Within DFT (PBE), MnNbP (space group Pnma) (-3% uniaxial strain along [010], other dimensions held) (remark: doubtful) is found to have a strain-induced change in total energy of 11.87 meV/atom.
Within Tersoff (force field), Ge5Si3 (space group R3m) (+3% biaxial strain in the (0001) plane) is found to have a strain-induced change in total energy of 22.54 meV/atom and an avg. in-plane stress (+ = tension) of 5.311 GPa.